DFT results

1. Al4CuAg [P3m1], (11-20) slab, t_film = 4.2 Å: r²SCAN+rVV10 (remark: doubtful: the cells may differ in a second way, such as a distortion that only some of them made, so their differences needn't come from the stated change) electronic DOS in a window of about ±0.2 eV centered on the Fermi energy 0.434 states/eV per atom
2. AuRh2Zr2 [P4/mbm]: HSE electronic DOS in a window of about ±0.2 eV centered on the Fermi energy 0.568 states/eV per atom
3. SnAuSb2 [Cmmm], (100) slab, t_film = 11.8 Å: PBEsol+D3 electronic DOS in a window of about ±0.2 eV centered on the Fermi energy 0.524 states/eV per atom
4. Ag2AuMg3 [P4/mmm], (101) slab, t_film = 9.3 Å: mBEEF electronic DOS in a window of about ±0.2 eV centered on the Fermi energy 0.353 states/eV per atom
5. AgSO4 (silver(II) sulfate) [I-4]: HSEsol electronic DOS in a window of about ±0.2 eV centered on the Fermi energy 0.489 states/eV per atom
6. Rb2NbCl6 [Fm-3m], (111) surface, 5.7 Å film: r²SCAN+SOC electronic DOS in a window of about ±0.2 eV centered on the Fermi energy 1.229 states/eV per atom
7. SnRuVTi [F-43m]: DFT-LDA electronic DOS in a window of about ±0.2 eV centered on the Fermi energy 0.532 states/eV per atom, average vF 2.043 10⁵ m/s, spin polarisation of the electronic states near the Fermi level -16.91 %, highest spin magnetic moment among all atomic sites 2.065 Bohr magnetons
8. CuAu2Sr [R-3m]: PBEsol+D3(BJ) electronic DOS in a window of about ±0.2 eV centered on the Fermi energy 0.281 states/eV per atom, average vF 7.839 10⁵ m/s
9. Ag4CoSc5 [P4/mmm], (101) slab, t_film = 9.6 Å: GGA-PBEsol electronic DOS in a window of about ±0.2 eV centered on the Fermi energy 1.075 states/eV per atom, spin polarisation of the electronic states near the Fermi level 0.78 %, highest spin magnetic moment among all atomic sites 0.213 Bohr magnetons
10. Al5Co4Fe [P4/mmm]: DFT-LDA electronic DOS in a window of about ±0.2 eV centered on the Fermi energy 0.532 states/eV per atom, highest spin magnetic moment among all atomic sites 0.068 Bohr magnetons
11. Ru2CuO6 [P42/mnm], (100) surface, 6.7 Å film: vdW-DF electronic DOS in a window of about ±0.2 eV centered on the Fermi energy 0.629 states/eV per atom
12. Ti2Cr2C3 [C2/m], (001) surface, 4.8 Å film: DFT-LDA electronic DOS in a window of about ±0.2 eV centered on the Fermi energy 0.793 states/eV per atom
13. In2Sn7 [P-31m]: r²SCAN electronic DOS in a window of about ±0.2 eV centered on the Fermi energy 0.432 states/eV per atom
14. Ni3Pd2 [R-3m]: r²SCAN+rVV10 electronic DOS in a window of about ±0.2 eV centered on the Fermi energy 1.201 states/eV per atom, spin polarisation of the electronic states near the Fermi level -69.76 %, highest spin magnetic moment among all atomic sites 0.893 Bohr magnetons
15. PdCo3Fe4 [I4/mmm]: GGA-PBEsol electronic DOS in a window of about ±0.2 eV centered on the Fermi energy 0.762 states/eV per atom, spin polarisation of the electronic states near the Fermi level -62.27 %, GH 75.75 GPa, Young's modulus (Voigt–Reuss–Hill average) 202.9 GPa, C11 298.5 GPa, C12 123.1 GPa
16. AlAg [P4/nmm], (100) slab, t_film = 5.7 Å: HSE electronic DOS in a window of about ±0.2 eV centered on the Fermi energy 0.338 states/eV per atom
17. epsilon-dititanium nitride [P42/mnm], (101) slab, t_film = 5.1 Å: r²SCAN electronic DOS in a window of about ±0.2 eV centered on the Fermi energy 0.980 states/eV per atom
18. SrMgLaIn [F-43m], (110) surface, 11.2 Å film: HSE03 electronic DOS in a window of about ±0.2 eV centered on the Fermi energy 0.753 states/eV per atom
19. LaN2 [C2/c], (010) surface, 8.2 Å film: HSE electronic DOS in a window of about ±0.2 eV centered on the Fermi energy 0.323 states/eV per atom
20. Sc5PdGa4 [P4/mmm], (101) surface, 13.0 Å film: r²SCAN+SOC electronic DOS in a window of about ±0.2 eV centered on the Fermi energy 0.603 states/eV per atom
21. CaCo2Sn2 [I4/mmm], (101) surface, 7.8 Å film: WC electronic DOS in a window of about ±0.2 eV centered on the Fermi energy 0.738 states/eV per atom
22. InSc2N [P63/mmc], (10-10) slab, t_film = 14.0 Å: r²SCAN+SOC electronic DOS in a window of about ±0.2 eV centered on the Fermi energy 0.635 states/eV per atom
23. MgTaIr2 [P4/mmm], (110) surface, 8.5 Å film: optB86b-vdW electronic DOS in a window of about ±0.2 eV centered on the Fermi energy 0.609 states/eV per atom
24. InCrHf2 [P4/mmm], (110) slab, t_film = 6.9 Å: GGA-PBEsol electronic DOS in a window of about ±0.2 eV centered on the Fermi energy 1.157 states/eV per atom, spin polarisation of the electronic states near the Fermi level -21.12 %, highest spin magnetic moment among all atomic sites 1.543 Bohr magnetons
25. GaZnHf4 [P4/mcc], (101) slab, t_film = 6.1 Å: r²SCAN electronic DOS in a window of about ±0.2 eV centered on the Fermi energy 0.934 states/eV per atom
26. RuNb3 [Cmcm], (001) slab, t_film = 9.0 Å: GGA-PBEsol electronic DOS in a window of about ±0.2 eV centered on the Fermi energy 0.988 states/eV per atom
27. CoAuCuSn3 [P-3m1], (10-10) surface, 10.6 Å film: HSE electronic DOS in a window of about ±0.2 eV centered on the Fermi energy 0.411 states/eV per atom
28. TiNaCs2Cl6, thin film exposing the (110) face, ~11 Å thick: GGA-PBEsol electronic DOS in a window of about ±0.2 eV centered on the Fermi energy 0.621 states/eV per atom, spin polarisation of the electronic states near the Fermi level 100 %, highest spin magnetic moment among all atomic sites 1.008 Bohr magnetons
29. Ag5Pt6 [C2/m], (100) slab, t_film = 14.7 Å: HSE electronic DOS in a window of about ±0.2 eV centered on the Fermi energy 0.489 states/eV per atom
30. Ag3Pt2 [P42/m], (001) slab, t_film = 8.0 Å: r²SCAN electronic DOS in a window of about ±0.2 eV centered on the Fermi energy 0.708 states/eV per atom
31. Ti6CoCu5 [Cmm2], (010) surface, 19.4 Å film: r²SCAN electronic DOS in a window of about ±0.2 eV centered on the Fermi energy 0.658 states/eV per atom
32. BaRuZnP, (100) film, about 8 Å thick (on the ordered crystal's own axes), with Os for the outermost Ru: GGA-PBEsol electronic DOS in a window of about ±0.2 eV centered on the Fermi energy 0.557 states/eV per atom